{"compound": "SnSi7C8", "space_group": "P3m1", "method": "PBE", "remark": "without LO-TO splitting", "maximum zone-center phonon frequency (no LO-TO splitting) [cm-1]": 926}
{"compound": "Al8P7As", "space_group": "Cm", "method": "HSE06@PBE", "calculated lowest direct band-gap energy E_dir [eV]": 1.298}